At the r2SCAN-D4//ωB97X-D3(BJ) level, the gas-phase dissociative electron attachment e⁻ + VHEt3 → VEt3 + H⁻ (remark: not checked against measurements) shows a thermochemical threshold energy at 0 K of 1.60 eV. At the binary-encounter-Bethe (BEB) theory on G0W0 levels//ωB97X-D3(BJ) level, gaseous GaCl2(NMe3) (name: dichloro(trimethylamine)gallium) (remark: not checked against measurements) shows an electron energy at the peak of the ionization cross section of 72 eV. According to DFT (r2SCAN), an O atom (bonded to 2 Ga and 1 Zn; 2.33 Å from the defect) at an O vacancy (charge +2; the missing O was bonded to 1 In and 2 Ga; nearest metals Ga at 2.0 Å, In at 2.1 Å, In at 2.8 Å, Ga at 3.0 Å and Ga at 3.1 Å) in a-InGaZnO4 cooled at a rate of 270 × 10¹² K/s (remark: not checked against measurements; a learned potential made the glass; without the cell's charged background, about 0.2 eV higher per unit of positive charge; with the core hole its sign may differ) has an initial-state O 1s binding-energy shift (relative to its element's mean in the defect-free film) of 0.37 eV and an initial-state O 1s binding-energy shift (relative to the same atom without the defect) of 0.51 eV. According to optB88-vdW//rev-vdW-DF2, the decomposition of surface-bound HCOOH to surface-bound HCOO and H on Mo(321) with 9.0 coadsorbed CO per nm² (supercell area of 1.11 nm²) (remark: the same calculation in rev-vdW-DF2 missed its lab check on clean surfaces' barriers; the layer has a lower arrangement that the search missed; the search may have missed a lower arrangement of the layer; any barrier to entering the layer is left out) has an energy of the transition state relative to the gas-phase reactant of -0.38 eV. At the PBEsol on HSE06 geometries level, an aluminum–boron defect pair (Al_{Si}–B_{C}) in 4H-silicon carbide (4H polytype, charge +1, spin 1/2, on the hexagonal site of Si and the quasi-cubic site of C, about Cs symmetry, nucleus: Si with 4 C at 1.88 to 1.89 Å, 4.74 Å from the atom with the most spin, mean of 2 alike) (remark: this charge is never the stable one; probably depends on the cell's size; rough, as it's sensitive to the k-mesh; the isotropic part lacks core polarization) shows an isotropic ²⁹Si hyperfine coupling a of 4.67 MHz and an axial ²⁹Si hyperfine coupling b (A∥ = a + 2b) of -1.57 MHz. According to rev-vdW-DF2, the band of the rock of CH3 bonded to Hf (mixed with the motion of the slab's own bonds; 3 modes per cell) at the reacting site after the step O-H* + Hf(MeCp)2Me(OMe) → O-Hf(MeCp)Me(OMe)* + MeCpH on low-cristobalite SiO2(101) (single-silanol coverage: 4.9 nm⁻²) (1.6 nm² surface cell) (remark: such values missed their lab check in r2SCAN+rVV10; the product may have lower forms; less sure, as it couples to atoms that were held) has a harmonic wavenumber (intensity-weighted mean) of 539 cm-1. According to PBEsol on HSE06 geometries, a scandium–nitrogen defect pair (Sc_{Al}–N_{i}) in wurtzite aluminum nitride (charge +2, spin 1/2, about Cs symmetry, nucleus: N with 4 Al at 1.83 to 1.91 Å, 2.91 Å from the atom with the most spin, mean of 2 alike) has an isotropic ¹⁴N hyperfine coupling a of 2.27 MHz, an axial ¹⁴N hyperfine coupling b (A∥ = a + 2b) of 0.75 MHz, a quadrupole coupling eQVzz/h of ¹⁴N of 0.26 MHz and a net spin on the atom (in its Voronoi cell) of 0.013 electrons. According to HSE06 ΔSCF on r2SCAN+rVV10 geometries, an O atom (bonded to C, and to Zn of the surface; O-C 1.17 Å, O-surface Zn 2.27 Å) of intact adsorbed Mo(CO)6 on (0001) face of wurtzite-structure ZnO after hydroxylation, carrying 5.6 OH bridges per nm² (areal coverage of 0.92 per square nanometer) (remark: its lab check passed, but had no case like this; the slab has an unscreened polarization field; the slab's own field lowers the top's lines by roughly 0.2 eV against the substrate's; a bond of the surface opens) has a core-level O 1s binding energy (from the vacuum level of the adsorbate-free surface, calibrated to one measured line) of 536.07 eV and a core-level O 1s binding-energy shift (relative to the substrate's own line) of 2.96 eV. At the ωB97M-V//ωB97X-D3(BJ) level, the gas-phase formation of IrH4F2 and HF from IrH3F3 and H2 by protonolysis (remark: this method missed its lab check on transition metals' reaction enthalpies; a species has a lower, rearranged form; strong spin-orbit coupling is left out; a species is a high-lying quartet, not what would really form) shows a reaction enthalpy at 298 K of -24.7 kJ/mol, a Gibbs energy of reaction at 100 °C and 1 bar of -36.1 kJ/mol, a Gibbs energy of reaction at 200 °C and 1 bar of -39.0 kJ/mol, a Gibbs energy of reaction at 300 °C and 1 bar of -41.7 kJ/mol and a Gibbs energy of reaction at 400 °C and 1 bar of -44.4 kJ/mol. At the r2SCAN+rVV10//rev-vdW-DF2 level, the reaction RhF6* + H* → RhF5* + HF* on Si-terminated MnP-type RhSi(011) (axes b < a < c) precovered with 12.6 H per nm² (supercell area of 1.58 nm²) (remark: the same calculation in rev-vdW-DF2 missed its lab check on clean surfaces' barriers; it may split as it lands; the layer rearranges into a higher form than its reference, and a lower one may exist; only an estimate, as no saddle converged) shows an activation barrier from the separately adsorbed reactants of 1.47 eV. According to DD-PBE0 on HSE06 geometries, a carbon–calcium defect pair (C_{O}–Ca_{Al}) in α-alumina (charge 0, spin 1/2, about C1 symmetry, nucleus: O with 4 Al at 1.85 to 1.96 Å, 2.58 Å from the atom with the most spin) (remark: this charge is never the stable one) has an isotropic ¹⁷O hyperfine coupling a of -26.3 MHz, an axial ¹⁷O hyperfine coupling b (A∥ = a + 2b) of -7.10 MHz, a quadrupole coupling eQVzz/h of ¹⁷O of 2.50 MHz and a net spin on the atom (in its Voronoi cell) of 0.043 electrons. According to r2SCAN+rVV10, a bilayer of HfSSe (Se-Hf-S from the bottom) on HfS2 in AbC AbC stacking (sites lettered from the bottom, anions in capitals, strained to a common lattice) (remark: not checked against measurements) has an interlayer spacing between the facing atomic planes of 3.080 Å, an electrostatic potential step (vacuum above minus below) of 22.5 mV, an interlayer shear mode of rigid layers of 15.8 cm-1, an interlayer breathing mode of rigid layers of 30.1 cm-1 and an electron transfer from the lower layer to the upper of 0.06 ×10¹² cm⁻².